Computed values

## tetragonal RhPt<sub>4</sub> in I4/m, tetragonal
r²SCAN results
magnetic moment: 0.48 μB/atom

## tetragonal BaCoIn<sub>6</sub> in P4/mmm, tetragonal
r²SCAN results
magnetic moment: 0.00 μB/atom

## cubic CaLa<sub>3</sub>Co in Pm-3m, cubic
r²SCAN results
magnetic moment: 0.00 μB/atom

## orthorhombic V<sub>6</sub>CrGa in Amm2, orthorhombic
r²SCAN results
magnetic moment: 0.00 μB/atom

## La12ZrCo7 in R-3
r²SCAN results
magnetic moment: 0.00 μB/atom

## rhombohedral Y<sub>3</sub>Mn<sub>2</sub>Ni<sub>7</sub> in R-3m, rhombohedral
r²SCAN results
magnetic moment: 0.00 μB/atom

## Y3NiIn3Ge2 in P-62m
r²SCAN results
magnetic moment: 0.00 μB/atom

## rhombohedral Ba<sub>2</sub>Cu<sub>2</sub>RhO<sub>6</sub> in R-3m, rhombohedral
r²SCAN results
magnetic moment: 0.27 μB/atom

## orthorhombic FePd<sub>4</sub>Pt<sub>3</sub> in Pmmn, orthorhombic
r²SCAN results
magnetic moment: 0.70 μB/atom

## tetragonal MnPd<sub>5</sub>Al in P4/mmm, tetragonal
r²SCAN results
magnetic moment: 0.00 μB/atom

## Mn2PtAuSb2 in R3m
r²SCAN results
magnetic moment: 1.51 μB/atom

## triclinic AlB<sub>12</sub>H<sub>12</sub> in P-1, triclinic
r²SCAN+rVV10 results
magnetic moment: 0.00 μB/atom

## orthorhombic Y<sub>2</sub>Mg<sub>3</sub>In in Fmmm, orthorhombic
r²SCAN results
magnetic moment: 0.11 μB/atom

## orthorhombic Zr<sub>6</sub>Fe<sub>5</sub>Co in Immm, orthorhombic
r²SCAN results
magnetic moment: 0.00 μB/atom

## monoclinic Rb<sub>3</sub>Cd<sub>2</sub>CrCl<sub>9</sub> in C2/m, monoclinic
r²SCAN+U+rVV10 results
magnetic moment: 0.27 μB/atom

## orthorhombic LiCrCl<sub>4</sub> in Imma, orthorhombic
r²SCAN+U results
magnetic moment: 0.00 μB/atom